DFT results

Crystal & Space group & Method & Volume [Å³ per atom] \\
\hline
NaCl2 & I4/mmm & PET-OMat-S+D3(BJ) (machine-learned potential) & 26.3 \\